rVV10 predicts that 1T-ZrTe2 (uniaxial strain ∥ [11-20]: +3%, transverse dimensions constant) has a lowest ω_opt(Γ) (< 0 if imaginary) of 95.35 1/cm.